compound; symmetry; system; functional; remark; ⁹¹Zr isotropic hyperfine coupling constant [MHz]
HZO; Pc, monoclinic; Y_Zr–W_Hf pair, polar orthorhombic phase, Hf and Zr in alternate (001) planes, charge -1, spin 1, about C1 symmetry, nucleus: Zr with 7 O at 2.04 to 2.25 Å, 3.44 Å from the atom with the most spin; r2SCAN on HSE06 geometries; "hardly checked against measurements for such a metal; the isotropic part is numerically unsure by about 3 MHz; the isotropic part lacks core polarization; in a test radical the isotropic part was over 25% off the all-electron value"; -5.88